When an O atom (bonded to 1 In, 1 Ga and 1 Zn; 3.04 Å from the defect) at an O vacancy holding one H (charge -1; as H on metal; the missing O was bonded to 2 In, 1 Ga and 1 Zn; nearest metals In at 1.6 Å, In at 2.0 Å, Zn at 2.2 Å, Ga at 3.3 Å and Ga at 3.4 Å) in amorphous InGaZnO4 is calculated with HSE06 on r²SCAN geometries (remark: such values missed their lab check; a learned potential made the glass; metals trap two of the electrons, and in HSE06 such forms are almost never as stable as charge +1), the ¹⁷O QCC (C_Q) is 4.31 MHz.

We ran r²SCAN on Ru (P63/mmc) (tensile axis ∥ [10-11], all other σ_ij = 0) (remark: not checked against measurements) and found that its engineering strain corresponding to the ideal tensile strength is 10 %.

We ran r²SCAN+rVV10 on the reaction ethanedithiol → C2H5S2* + H* (by S-H scission; ethanedithiol = 1,2-ethanedithiol) on bare W(110) (1.13 nm² cell) (remark: this method missed its lab check on barriers) and found that its activation energy E_a referenced to the adsorbed state is 0.34 eV and its transition-state energy relative to the separated reactants is -2.81 eV.

We ran r²SCAN ΔSCF on an O atom (neighbours In at 2.06 Å (which has 4 O), In at 2.21 Å (4 O), In at 2.24 Å (5 O); 2.84 Å from the defect) at an O vacancy (charge 0; the missing O was bonded to 3 In; nearest metals In at 1.7 Å, In at 2.0 Å, In at 2.6 Å, In at 3.8 Å and In at 3.8 Å) in amorphous In2O3 (a-In2O3) (remark: not checked against measurements; a learned potential made the glass; it may ionize in a larger cell) and found that its ΔBE(O 1s) relative to the O mean in the defect-free film is -0.17 eV.

When a Ga atom (bonded to 5 O at 1.85 to 1.97 Å) in non-crystalline In–Ga–Zn oxide with [In]:[Ga]:[Zn] = 2:1:1 (no defects, quench #1) is calculated with LAK on r²SCAN geometries (remark: such values missed their lab check; a learned potential made the glass), the nuclear quadrupole coupling constant C_Q of ⁷¹Ga is 7.2 MHz.

We ran rev-vdW-DF2 on the band of the O-H stretch of weakly hydrogen-bonded OH bonded to Hf and Si (one mode per cell) at the reacting site after the step O-HfCl3* + N2H4 → O-HfCl2(NHNH2)* + HCl (earlier: HfCl4 binds at O-H and loses Cl as HCl) on SiO2(101) (α-cristobalite, 4.9 single silanols/nm²) (1.6 nm² surface cell) (remark: such values missed their lab check in r2SCAN+rVV10; the product may have lower forms) and found that its ω_harm is 3492 cm⁻¹.

We ran HSE06 on r²SCAN+rVV10 geometries on wz-Al0.75Sc0.25N with a cation-site Y concentration of 8.33% (ε = -1% (biaxial), (0001) film, Al32Sc12Y4N48 SQS supercell, collective wurtzite-to-wurtzite inversion via the layered-hexagonal geometry) (remark: not checked against measurements) and found that its switching barrier E_b is 338.0 meV per formula unit.

We ran RPBE on diffusion of the Sc vacancy along the Σ5 (310)[001] symmetric tilt grain boundary in L12 Al3Sc (remark: not checked against measurements) and found that its barrier height for diffusive migration along [001] is 1.33 eV, its barrier height for diffusive migration along [1-30] is 3.14 eV, its lowest-direction migration energy relative to bulk is -1.90 eV and its migration barrier in the easiest direction minus the bulk's, plus the segregation energy is -2.24 eV.

We ran r²SCAN+rVV10 on the reaction OH* + Hhfac → hfac* + H2O (Hhfac = hexafluoroacetylacetone (enol)) on amorphous HfO2 film surface with an areal OH density of 6.7/nm² (surface cell area 1.19 nm²) (remark: not checked against measurements; one patch of a glass that a learned potential made; other bonds change too) and found that its final-state energy with products adsorbed, relative to reactants at infinite separation is -2.20 eV, its energy of the separated products relative to the separated reactants is -0.23 eV and its product desorption energy is 1.97 eV.

We ran rev-vdW-DF2//PBE0-D3(BJ) on the gas-phase reaction SiF3CH3 → CH3 + SiF3 and found that its reaction enthalpy Δ_rH at T = 298 K is 404.0 kJ/mol.

We ran r²SCAN on an In atom (bonded to 5 O; to 6 O without the defect; 3.64 Å from the defect) at interstitial H (charge -1; as H on metal; nearest metals In at 1.8 Å, In at 2.1 Å, Zn at 2.5 Å, Ga at 2.5 Å and Zn at 3.2 Å) in amorphous In-Ga-Zn oxide (In:Ga:Zn = 4:2:3) (remark: such values missed their lab check, which had only other elements; a learned potential made the glass; usually not the lowest form at this charge) and found that its quadrupole coupling constant C_Q of ¹¹⁵In is 210 MHz and its electric field gradient asymmetry parameter is 0.42.

We ran rev-vdW-DF2 on the dissociation of adsorbed CH2CHCHC into adsorbed CHCHCHC and H on Ni(111) and found that its carbon-hydrogen distance in the activated complex (bond being broken) is 1.64 Å, its absolute value of the transition-state imaginary frequency, frozen slab is 939 cm⁻¹, its transition-state net Bader charge of the adsorbate is -0.76 e and its ZPE correction to the forward barrier is -0.16 eV.

We ran rev-vdW-DF2//r²SCAN+rVV10 on AlMe2(OiPr) adsorbed on Si(110), with one H on each top Si atom (coverage 0.80 per nm², intact) (remark: not checked against measurements; counts from the monomer, though the vapour can be largely dimers) and found that its adsorption energy (negative if bound) is -0.52 eV.

We ran PBEsol on HSE06 geometries on the vacancy-vacancy pair (V_Ga–V_P) in 3C-GaP (charge +1, spin 1/2, about Cs symmetry, nucleus: P with 3 Ga at 2.35 Å, with the most spin) and found that its local spin population from Voronoi analysis is 0.430 electrons.

When a surface Al atom (bonded to 6 Ni and 4 Al, and to O of the adsorbate; 0.1 Å above the adsorbate-free surface's top heavy atom; one of 2 alike) beside intact adsorbed CF3COOH on clean NiAl(110) (coverage 1.08 × 10¹⁴ cm⁻²) is calculated with r²SCAN ΔSCF on r²SCAN+rVV10 geometries (remark: its lab check passed, but had no case like this; its calibration, in a metal, may not carry over), the Fermi-referenced Al 2p3/2 XPS binding energy calibrated to a single measured peak is 72.68 eV.

When a Zn atom (bonded to 4 O; 3.71 Å from the defect) at an O vacancy holding one H (charge -1; as H on metal; the missing O was bonded to 2 In and 2 Zn; nearest metals Zn at 1.8 Å, In at 2.0 Å, In at 2.3 Å, Zn at 2.4 Å and Zn at 3.3 Å) in amorphous In-Zn oxide (In:Zn = 1:3) is calculated with r²SCAN (remark: such values missed their lab check; a learned potential made the glass; it may ionize in a larger cell; metals trap two of the electrons, and in HSE06 such forms are almost never as stable as charge +1; the sign means little, as η is near 1), the electric quadrupole interaction constant C_Q(⁶⁷Zn) is -27.9 MHz and the electric field gradient asymmetry parameter is 0.91.